Simulation summary

[PBEsol] ordered ZnSe0.4Te0.6 [Cm], Te_{Se}[0] (site 1 of 2), 30-atom cell: calculated maximum bandgap in the neighbourhood of the Fermi energy = 0.683 eV, calculated gap between the highest occupied and lowest unoccupied levels = 0.683 eV
[HSE06] GeSi3O8 [Cmmm]: calculated maximum bandgap in the neighbourhood of the Fermi energy = 5.589 eV, calculated gap between the highest occupied and lowest unoccupied levels = 5.589 eV
[PBE] Mg11InZn8O20 [R-3m]: calculated maximum bandgap in the neighbourhood of the Fermi energy = 1.800 eV, calculated gap between the highest occupied and lowest unoccupied levels = 0.000 eV
[r2SCAN] SnGe4SeTe4 [Cm], Bi substituting for Te (site 1 of 4), 1 in 12: calculated maximum bandgap in the neighbourhood of the Fermi energy = 0.573 eV, calculated gap between the highest occupied and lowest unoccupied levels = 0.000 eV
[vdW-DF-cx] Li3NbS4 [P-43m], Ga_{Li}, 4.17% Ga (remark: doubtful): calculated maximum bandgap in the neighbourhood of the Fermi energy = 1.338 eV
[r2SCAN0] SnGeHf2O8 [Cmm2]: calculated maximum bandgap in the neighbourhood of the Fermi energy = 5.115 eV, calculated gap between the highest occupied and lowest unoccupied levels = 5.115 eV
[GFN1-xTB (tight binding)] molybdenum disulfide (MoS2), Re_{Mo} in a sheet, 1 in 12: calculated maximum bandgap in the neighbourhood of the Fermi energy = 0.885 eV, calculated gap between the highest occupied and lowest unoccupied levels = 0.000 eV
[PBE+D3(BJ)] α-LiH2N [I-4]: calculated maximum bandgap in the neighbourhood of the Fermi energy = 3.356 eV, calculated gap between the highest occupied and lowest unoccupied levels = 3.356 eV